Task: estimate the GGA-PBEsol result for a (11-20) surface slab of MgZnIn (thickness ~9 Å, Al replacing the outermost In atoms).
Answer: density of states within about 0.2 eV of the Fermi energy 0.503 states/eV per atom

Task: estimate the PET-OMat-S (machine-learned potential) result for Nb4Mn4Ni4Al3Ga [P-43m].
Answer: ΔEf -0.3 eV atom⁻¹

Q: What does HSE06 hybrid DFT give for VPt₂Pd₆ [#69]?
A: The density of states within about 0.2 eV of the Fermi energy is 0.657 states/eV per atom.

Q: What does HSE06 hybrid DFT give for Co substituting for W in WP2 [Cmc21] (1 in 12) (remark: doubtful: it includes the strain energy of another functional's geometry)?
A: The substitution energy E_sub is 1.7 eV.

Q: What does PET-OMAD-S (machine-learned potential) give for W_Mo (site 1 of 2) in ZrTaMo₂S₈ [#25] (1 of 4 replaced) (remark: doubtful: it includes the strain energy of another functional's geometry)?
A: The substitution energy E_sub is 0.1 eV.

Task: estimate the HSE06 hybrid DFT result for As_S (site 3 of 3) in La₃CuSiS₇ [#173] (1 of 28 replaced).
Answer: substitution energy E_sub 2.8 eV

Q: What does SevenNet-l3i5 (machine-learned potential) give for Oᵢ⁰ in NbPtB [#63] (30-atom host supercell, chemical potentials taken from the elemental phases)?
A: The defect formation enthalpy ΔHf is 0.1 eV.

Task: estimate the N12 result for TaNi9Sb2 [P4/mmm].
Answer: density of states within about 0.4 eV of the Fermi energy 0.641 states/eV per atom

Task: estimate the HSE06 hybrid DFT result for the (100) surface of SnTaO3 [C2] (10.3 Å film).
Answer: calculated energy gap 1.3 eV

Task: estimate the MACE-MPA-0 (machine-learned potential) result for V_Al⁰ in SrMg₆Al₂ [#123] (72-atom host supercell, chemical potentials taken from the elemental phases).
Answer: defect formation enthalpy ΔHf 0.6 eV

Task: estimate the PBEsol+DMFT result for P substituting for C (next to 3 Mo and 3 Ti) in TiMo3C2N2 [P3m1] (1 in 8).
Answer: highest long-lived on-site d-electron moment in the paramagnetic (PM) phase 0.213 μ_B and highest instantaneous on-site magnetic moment of the d electrons 1.739 μ_B

Task: estimate the HSE06 hybrid DFT result for the (001) surface of CsAlSe2 [C2/c] (11.1 Å film).
Answer: E_vac − E_VBM 5.7 eV

Task: estimate the r2SCAN+SOC result for Ir_Sn in A15 Mo₃Sn (1 of 8 replaced).
Answer: density of states within about 0.4 eV of the Fermi energy 0.599 states/eV per atom

Task: estimate the GGA-PBEsol result for a (10-11)-oriented surface of Pd₂Te₃ [#166] (thickness t = 14.3 Å).
Answer: work function φ 4.8 eV

Task: estimate the EAM (force field) result for PdPtNi3 [Pm].
Answer: shear sound speed (polycrystalline) 2.010 km s⁻¹ and Debye characteristic temperature from elastic data 291.2 K

Q: What does PET-OMat-S (machine-learned potential) give for Vac_Nb⁰ (8-fold site) in Nb₈V [#139] (27-atom simulation cell, V-rich chemical potentials)?
A: The defect formation enthalpy ΔHf is 2.6 eV.